1. zincblende GaP, Pt at the Ga position, charge -2, spin 1/2, about Cs symmetry, nucleus: P with 3 Ga at 2.31 to 2.32 Å and 1 Pt at 2.33 Å, 2.33 Å from the atom with the most spin: r2SCAN on HSE06 geometries (remark: the isotropic part lacks core polarization) isotropic component of the phosphorus-31 hyperfine tensor -8.01 MHz, axial hyperfine parameter b of phosphorus-31 (with A∥ = a + 2b) 5.07 MHz